DFT results

At the DFT (r2SCAN) level, Bi2FeY6 (No. 189) (on the lattice of Y6FeSb2) shows a net magnetic moment μ of 0.05 μ_B/atom.
At the hybrid DFT (HSE06) level, InLaGeN2O2 (No. 156) shows an enthalpy of formation of -0.97 eV per atom.
At the vdW-DF-C09 level, AlYBaO4 (No. 74) shows an electron effective mass m* of 0.49 m₀.
According to DFT (LDA), CoRuSrO6 (No. 162) has a calculated band gap of 0.00 eV.